According to MACE-MPA-0 (machine-learned potential), HgSiNSb in No. 156 has a bulk modulus of 64 GPa. According to PBEsol, NiTiGe in No. 216 (fixed TiNiSn cell) has a bulk modulus of 80 GPa.